First-principles data

## HfO2(001) (monoclinic, hydroxylated, bridging OH at 7.6 nm⁻²), N atom (in C8H26N4Zr; bonded to 2 C and Zr; one of 2 alike) of reacted Zr(NMe2)4 (turned into C8H26N4Zr (with H2 from the slab, on O)), θ = 0.95 nm⁻²
r2SCAN+rVV10 results
remark: other products may be lower
minimum N–C bond length: 1.44 angstrom
N-C bond length (max): 1.45 angstrom
N-Zr bond distance: 2.08 angstrom
vertical offset Δz from the highest non-H atom of the pre-adsorption surface: 2.8 angstrom

## Ti [P63/mmc], free-standing 1.11 nm thick (10-11) film, 10 atomic layers, both faces Ti-terminated and cut 0.37 Å above the next layer
PBEsol on rescaled r2SCAN geometries results
remark: this method missed its lab check on elements' work functions
work function: 4.19 eV

## acidic Ge–O hydrolysis (cluster: Ge(OGeH3)(OH)2-OGeH3, model for: GeO2, etchant: aq. H3O⁺), 3 additional explicit water molecules, 1 M etchant, associative mechanism
ωB97M-V/SMD//B3LYP-D4 results
remark: this method missed its lab check; the change with temperature is unreliable; probably too high, as the hydronium must stay beside the bond
free energy of activation ΔG_act (80 °C, max. rise from reactants or any prior minimum): 59.9 kJ mol⁻¹
log10 of the Eyring rate constant per bond (s⁻¹) at 80 °C and 1 M etchant: 4.0
free energy of activation ΔG_act (160 °C, max. rise from reactants or any prior minimum): 78.2 kJ mol⁻¹
log10 of the Eyring rate constant per bond (s⁻¹) at 160 °C and 1 M etchant: 3.5

## MoCl5 adsorbate on the (110) face of fluorinated rutile TiO2, 5.2 terminal F/nm² and 5.2 bridging F/nm², undissociated, 0.87 molecules/nm²
r2SCAN+rVV10 results
remark: the gap nearly closes, so it's sensitive to the cell and method; the surface is metastable, as it has a lower form
net charge of the adsorbed species by Bader partitioning: 0.35 e
vacuum level shift upon adsorption: -0.45 eV
absolute Hirshfeld spin moment of the adsorbate: 0.61 μB

## zinc blende Al0.75Sc0.25N co-doped with 8.33% Ca and 8.33% Zr on the cation sites, σ = 0, single SQS configuration, Al28Sc12Zr4Ca4N48
HSE06 on r2SCAN+rVV10 geometries results
remark: not checked against measurements
ΔE relative to wurtzite: 130.4 meV per formula unit

## amorphous In-Ga-Zn oxide (In:Ga:Zn = 1:4:1), Ga atom (with a share of the trapped electrons; neighbours O at 1.85, 1.89 and 1.91 Å; nearest metal Ga at 2.60 Å; 1.71 Å from the defect) at an O vacancy (charge 0; the missing O was bonded to 3 Ga; nearest metals Ga at 1.4 Å, Ga at 1.7 Å, Ga at 2.4 Å, Ga at 3.5 Å and In at 3.6 Å)
r2SCAN ΔSCF results
remark: not checked against measurements; a learned potential made the glass
ΔBE(Ga 2p) relative to the Ga mean in the defect-free film: -0.55 eV

## As-terminated In0.5Ga0.5As(001)/Al2O3 heterostructure, As dangling bond (backed by one As, one Ga and one In) with S in place of the As (charge -2; 1.0 Å into the In0.5Ga0.5As from the interface; nearest its centre are S at 0.0 Å, Ga at 2.3 Å and In at 2.5 Å) in a stack
PBEsol on HSE06 geometries results
remark: atoms' shifts narrowly missed their lab check; one small model of the interface; the alloy is an ordered stand-in; includes a wider rearrangement of the stack
initial-state O 1s XPS shift produced by the defect at a single atomic site 4.2 Å from its center: -0.45 eV
initial-state As 3d XPS shift produced by the defect at a single atomic site 4.3 Å from its center: -0.39 eV
initial-state Al 2p XPS shift produced by the defect at a single atomic site 4.4 Å from its center: -0.47 eV
initial-state As 3d XPS shift produced by the defect at a single atomic site 4.5 Å from its center: -0.26 eV

## alpha-Al2O3 [R-3c, #167], substitutional vanadium impurity at the aluminum site, charge 0, spin 1, about C3 symmetry, nucleus: Al with 6 O at 1.85 to 1.99 Å, 2.69 Å from the atom with the most spin
r2SCAN on HSE06 geometries results
remark: the isotropic part lacks core polarization
²⁷Al Fermi contact coupling A_iso: -0.96 MHz
²⁷Al anisotropic hyperfine constant b (A∥ = a + 2b): 0.83 MHz

## zinc-blende AlAs, substitutional oxygen impurity at the arsenic site, charge -1, Cs symmetry, local vibrational mode: the 6th highest of 8, in a phonon gap
r2SCAN meta-GGA results
remark: its lab check passed, but had no case like this
vibrational frequency in the harmonic approximation: 244 cm^-1
harmonic vibrational frequency with ¹⁸O substituted for ¹⁶O at the defect O atom: 237 cm^-1

## 4H-SiC [P63mc, #186], substitutional boron impurity at the carbon site neighboring a substitutional phosphorus impurity at the carbon site, 4H polytype, charge +1, spin 1/2, on the quasi-cubic site of C and the quasi-cubic site of C, about C1 symmetry, nucleus: P with 4 Si at 2.15 to 2.17 Å, part of the defect, 3.02 Å from the atom with the most spin
r2SCAN on HSE06 geometries results
remark: the isotropic part lacks core polarization
³¹P isotropic hyperfine interaction a_iso: 86.6 MHz
dipolar ³¹P hyperfine coupling T (A∥ = A_iso + 2T): 37.1 MHz

## adlayer of Me-amd on Al/Cu-terminated θ-CuAl2(101), 1.88 nm² cell, Me-amd: N,N'-dimethylacetamidinate
rev-vdW-DF2 results
remark: the surface itself rearranges
work function Φ at 1.6 nm⁻²: 2.87 eV
mean net charge per adsorbate from Bader analysis, coverage 1.6 per nm²: -0.98 e
work function Φ at 3.7 nm⁻²: 2.09 eV
mean net charge per adsorbate from Bader analysis, coverage 3.7 per nm²: -0.79 e
work function Φ at 4.3 nm⁻²: 1.95 eV
mean net charge per adsorbate from Bader analysis, coverage 4.3 per nm²: -0.79 e

## clean GaAs(110) surface with an adsorbed Cu_2 cluster, lowest-lying isomer found, unreacted with the support
HSE06+D3(BJ)//r2SCAN+rVV10 results
remark: the same calculation in r2SCAN+rVV10 missed its lab check; the intact adatom is only metastable
E_b/n relative to isolated adatoms (positive = attractive): 0.61 eV
binding energy of one atom to the rest of the adsorbed cluster, relative to an isolated adatom (positive if bound): 1.23 eV

## HBr-mediated Zn–S bond scission in the ZnS model cluster Zn(OH)(H2O)2-SH in water, 1 M pre-complexed etchant, +3 explicit H2O, direct reaction, no adduct formed
PBE0-D3(BJ)/SMD//B3LYP-D4 results
remark: this method missed its lab check; the metal has fewer neighbors than in many solids, so may react far more easily than its film; the metal may hold too few waters; ωB97M-V's barriers on metals are below measured ones
effective activation Gibbs energy at 25 °C (maximum rise above the lowest preceding minimum, reactants and off-path minima included): 69.6 kJ mol⁻¹
per-bond log10 TST rate (rate in s⁻¹) for 1 M preassociated etchant at T = 25 °C: 0.6

## the transition state of the gas-phase ligand exchange Ga(C2H5)3 + SiCl(CH3)3 → Ga(C2H5)2Cl + Si(CH2CH3)(CH3)3, singlet path
ωB97X-D3(BJ) results
modulus of the imaginary frequency ω‡: 156 cm^-1
length of the extra hydrogen-silicon bond connecting the two reaction partners: 2.10 angstrom
Mayer bond order of the additional H–Si bond between the two reactants: 0.13
sum of Hirshfeld charges on the atoms of the first reactant: -0.05 e

## amorphous Ga-Zn oxide (Ga:Zn = 2:1), Ga atom (bonded to 4 O; 3.65 Å from the defect) at an O vacancy holding two H (charge 0; as two H on metals; the missing O was bonded to 2 Ga and 2 Zn; nearest metals Ga at 2.2 Å, Ga at 2.4 Å, Zn at 2.5 Å, Zn at 2.6 Å and Ga at 3.6 Å)
HSE06 on r2SCAN geometries results
remark: such values missed their lab check; a learned potential made the glass
gallium-71 quadrupolar coupling C_Q: -15.5 MHz

## Pd2Si [P-62m], Au on Si's site, the lowest of the inequivalent sites
r2SCAN meta-GGA results
q_Bader(Au): -0.29 e
magnetic moment on the Au atom: 0 μB
V_rel: 9.1 Å^3
closest Au-Pd contact: 2.63 angstrom
closest Au-Si contact: 3.21 angstrom

## formation of Pt(CH2)(CH3)(CO)2 and H2O from Pt(CH3)2(CO)2 and OH via gas-phase abstraction
ωB97M-V//ωB97X-D3(BJ) results
remark: this method missed its lab check on transition metals' reaction enthalpies
molar reaction enthalpy Δ_rH at T = 298 K: -80.9 kJ mol⁻¹
ΔG_r at 1 bar and 100 °C: -82.8 kJ mol⁻¹
ΔG_r at 1 bar and 200 °C: -83.7 kJ mol⁻¹
ΔG_r at 1 bar and 300 °C: -84.7 kJ mol⁻¹
ΔG_r at 1 bar and 400 °C: -85.7 kJ mol⁻¹

## amorphous InGaO_x (In/Ga = 1/2), O atom (bonded to 3 In and 1 Ga; 2.69 Å from the defect) at an O vacancy (charge 0; the missing O was bonded to 3 In and 1 Ga; nearest metals Ga at 1.8 Å, In at 2.0 Å, In at 2.0 Å, In at 2.8 Å and In at 3.6 Å)
r2SCAN meta-GGA results
remark: such values missed their lab check; a learned potential made the glass
¹⁷O quadrupolar coupling constant C_Q: 2.69 MHz
η_Q: 0.19

## InN:Si (P6₃mc) with [Si] = 4.5×10²⁰ cm⁻³ (1.39% of In sites), without spin-orbit coupling, periodic arrangement of neutral dopant atoms, undoped bulk r2SCAN cell dimensions
TASK on r2SCAN geometries results
remark: not checked against measurements
band velocity at E_F normalised to the undoped value after correction for band folding by the dopant array: 0.99
unfolded spectral weight at the Fermi wave vector k_F: 98 %
site-projected band weight on Si (Fermi surface): 0.3 %
site-projected band weight at the Fermi surface (replaced atom, before doping): 0.5 %

## Mo3Si [Pm-3n, #223], bound N–vacancy pair, with the vacancy on the Si site,
r2SCAN meta-GGA results
remark: not checked against measurements
base-10 logarithm of the number of vacancies per host atom needed to bind half of the nitrogen atoms at 100 °C: -29.3
base-10 logarithm of the number of vacancies per host atom needed to bind half of the nitrogen atoms at 400 °C: -16.4
base-10 logarithm of the number of vacancies per host atom needed to bind half of the nitrogen atoms at 800 °C: -10.5

## Ni2Si [Pnma], dissolved Ru, rich limits set by the pure elements or spontaneous vacancies, ignoring other compounds
r2SCAN meta-GGA results
remark: this method missed its lab check
activation energy for Ni-vacancy-mediated diffusion at equilibrium under Ni-rich conditions, referenced to the most stable site: 2.51 eV
Si-rich equilibrium activation enthalpy of diffusion via V_Ni, with its most stable site as the zero of energy: 1.72 eV

## luzonite-type Ga0.75Al0.25As, substitutional silicon impurity at the gallium site, chemically ordered alloy
DD-RSH-CAM results
remark: a less sure level; may be too deep; this method missed its lab check
(0/+) thermodynamic transition level above the valence band edge: 1.86 eV
(0/+) thermodynamic transition level below the conduction band edge: 0.03 eV

## alpha-quartz SiO2 [P3221], Sn on Si's site next to Zr on Si's site, in its lowest form at each charge
HSE06 hybrid DFT results
remark: the pair may not be bound; the supercell may bias an open shell's anisotropy; not checked against measurements
thermodynamic transition level ε(+1/0) relative to the valence band maximum at a hydrostatic volumetric strain of -1.5%: 0.464 eV
thermodynamic transition level ε(+1/0) relative to the valence band maximum at a hydrostatic volumetric strain of +1.5%: 0.319 eV
thermodynamic transition level ε(+1/0) relative to the valence band maximum under -2% biaxial strain in the (001) plane: 0.578 eV
thermodynamic transition level ε(+1/0) relative to the valence band maximum under +2% biaxial strain in the (001) plane: 0.161 eV
Fermi level above E_V at which the stable charge state changes between +1 and 0, for the lowest-energy defect orientation at -1% strain under uniaxial stress along [100]: 0.455 eV
Fermi level above E_V at which the stable charge state changes between +1 and 0, for the lowest-energy defect orientation at +1% strain under uniaxial stress along [100]: 0.336 eV

## SiO2 on Si0.75Ge0.25(001) strained to Si, Si atom (bonded to 3 Si at 2.37 to 2.38 Å; 3.8 Å from the defect's centre; 1.7 Å into the Si0.75Ge0.25 from the interface) at a Si vacancy (charge 0; 2.0 Å into the Si0.75Ge0.25 from the interface) in a stack
HSE06 hybrid DFT results
remark: one small model of the interface; the alloy is an ordered stand-in; atoms move off their sites
ground-state IAO charge of Si: -0.32 e

## amorphous GaZnO_x (Ga/Zn = 1/2), O atom (bonded to 1 Ga and 2 Zn; 2.78 Å from the defect) at an O vacancy (charge 0; the missing O was bonded to 1 Ga and 3 Zn; nearest metals Zn at 1.4 Å, Ga at 1.7 Å, Zn at 1.9 Å, Zn at 2.4 Å and Zn at 3.4 Å)
HSE06 on r2SCAN geometries results
remark: such values missed their lab check; a learned potential made the glass
¹⁷O quadrupolar coupling constant C_Q: 4.92 MHz

## monoclinic (P21/c) Hf0.5Zr0.5O2 with Al on 6.25% of the cation sites and H on 3.12% of the anion sites, stress-free, one quasi-random Hf15Zr15Al2O62H2 cell
r2SCAN+rVV10 results
effective coordination number around O: 3.4
average bond length of O: 2.116 angstrom
effective coordination number around H: 2.2
average bond length of H: 2.045 angstrom

## reaction cyclo[CCCHCHCH]* → CCHCHCHC* on Al-terminated D023-ZrAl3(110)
r2SCAN+rVV10//rev-vdW-DF2 results
remark: not checked against measurements
Δ_rE for separately adsorbed species: 0.59 eV

## oxygen interstitial defect in amorphous In-Ga-Zn oxide of metal composition In:Ga:Zn = 1:1:2, where the defect of charge 0 is a peroxide species, first O coordinated to Ga at 1.89 and 1.97 Å, second to Zn at 2.10 Å and In at 2.14 Å
HSE06 hybrid DFT results
remark: a learned potential made the glass; not checked against measurements, and a related check on crystals missed; a single hole may be bound too weakly; one site in one model; includes a lasting rearrangement of the glass; a lower form of another sort isn't counted
(2−/−) thermodynamic transition level below the conduction band edge: 1.76 eV
(2−/−) thermodynamic transition level above the valence band edge: 0.81 eV

## aqueous conversion of [Sb(H3SiO4)(OH)2] (trigonal pyramidal, singlet, ligand bound by 1 O, protonated at O ×3) to [Sb(H3SiO4)(OH)2(H2O)] (seesaw, singlet, ligand bound by 1 O, protonated at O ×3), balanced by liquid water; ligand, in any protonation state: silicate
LC-ωPBE-D3(BJ)/SMD//B3LYP-D4 with no outer waters results
remark: not checked against measurements
ΔG⦵ at 25 °C: 12.3 kJ mol⁻¹

## amorphous InGaZnO4 (cooled at 3 K/ps), O atom (bonded to 1 In and 3 Zn; 3.44 Å from the defect) at interstitial H (charge +1; as a hydroxyl; nearest metals Ga at 2.3 Å, Ga at 2.6 Å, In at 2.8 Å, Zn at 2.9 Å and In at 3.0 Å)
r2SCAN meta-GGA results
remark: not checked against measurements; a learned potential made the glass; includes a lasting rearrangement of the glass; without the cell's charged background, about 0.2 eV higher per unit of positive charge; with the core hole its sign may differ
O 1s binding energy shift without final-state effects, relative to the O average in the defect-free film: -0.11 eV
initial-state O 1s core-level binding energy shift relative to the same atom in the defect-free structure: 0.08 eV

## amorphous InZnO_x (In/Zn = 5/1), O atom (bonded to 3 In; to 4 In without the defect; 3.11 Å from the defect) at interstitial H (charge -1; as a hydroxyl; nearest metals Zn at 2.5 Å, In at 2.7 Å, In at 2.9 Å, In at 2.9 Å and In at 3.1 Å)
HSE06 on r2SCAN geometries results
remark: such values missed their lab check; a learned potential made the glass; it may ionize in a larger cell; metals trap two of the electrons, and in HSE06 such forms are almost never as stable as charge +1; includes a lasting rearrangement of the glass
¹⁷O quadrupolar coupling constant C_Q: 3.48 MHz

## amorphous In-Ga-Zn oxide (In:Ga:Zn = 5:1:6), Zn atom (bonded to 4 O; 3.44 Å from the defect) at an O vacancy with one H 2.5 Å away (charge -1; as H on metal; the missing O was bonded to 2 In and 2 Zn; the metals nearest to the vacant site are In at 1.6 Å, In at 1.9 Å, In at 2.5 Å, Zn at 2.5 Å and Zn at 2.8 Å)
r2SCAN meta-GGA results
remark: not checked against measurements; a learned potential made the glass; it may ionize in a larger cell; metals trap two of the electrons, and in HSE06 such forms are almost never as stable as charge +1; includes a lasting rearrangement of the glass; without the cell's charged background, about 0.2 eV higher per unit of positive charge; with the core hole its sign may differ
Zn 1s binding energy shift without final-state effects, relative to the Zn average in the defect-free film: 0.03 eV
initial-state Zn 1s core-level binding energy shift relative to the same atom in the defect-free structure: -0.02 eV